Al2CO (Pna21) by r2SCAN meta-GGA -> effective LO phonon energy ħω_LO 92 meV
PdGeSeS2 (C2/m) by r2SCAN+rVV10 and r2SCAN -> effective LO phonon energy ħω_LO 39 meV
Al2TeS2 (I41md) by r2SCAN+rVV10 and r2SCAN -> effective LO phonon energy ħω_LO 43 meV
CuInGa4Se8 (P-42m) by r2SCAN+rVV10 and r2SCAN -> effective LO phonon energy ħω_LO 27 meV
SrAg2SnSeS3 (P1) by r2SCAN+rVV10 and r2SCAN -> effective LO phonon energy ħω_LO 21 meV
Ca3Al3N5 (P-1) by r2SCAN meta-GGA -> effective LO phonon energy ħω_LO 58 meV
Bi3In5S12 (C2/m) by r2SCAN meta-GGA -> effective LO phonon energy ħω_LO 25 meV
AgIn3P2Te2 (P-4m2) by r2SCAN+rVV10 and r2SCAN -> effective LO phonon energy ħω_LO 31 meV
MgScAlO4 (R3m) by r2SCAN meta-GGA -> effective LO phonon energy ħω_LO 84 meV
half-Heusler HfRhSb (F-43m) by r2SCAN meta-GGA -> effective LO phonon energy ħω_LO 29 meV
PrOI (P4/nmm) by r2SCAN+rVV10 and r2SCAN -> effective LO phonon energy ħω_LO 34 meV
WMo2Te2Se4 (P3m1) by r2SCAN+rVV10 and r2SCAN -> effective LO phonon energy ħω_LO 31 meV
BaMg5Sb4 (P-3m1) by r2SCAN+rVV10 and r2SCAN -> effective LO phonon energy ħω_LO 23 meV
corundum-type Rh2O3 by r2SCAN meta-GGA -> effective LO phonon energy ħω_LO 68 meV
Ag2GeSe2S (Cmc21) by r2SCAN+rVV10 and r2SCAN -> effective LO phonon energy ħω_LO 23 meV
ScInTe3 (Cmc21) by r2SCAN+rVV10 and r2SCAN -> effective LO phonon energy ħω_LO 25 meV